DFT results

Ca₂SnP (Cmcm) by r²SCAN+rVV10 → G 21.1 GPa, modulus of elasticity in tension 53.9 GPa, Poisson's ratio (μ) 0.28, D_calc 3.40 g/cm³, hydrostatic bulk modulus 39.5 GPa, A^U 0.53
Y4GeN3 (P63/mmc) by r²SCAN → G 91.1 GPa, modulus of elasticity in tension 223 GPa, Poisson's ratio (μ) 0.22, D_calc 5.78 g/cm³, hydrostatic bulk modulus 133 GPa, A^U 0.00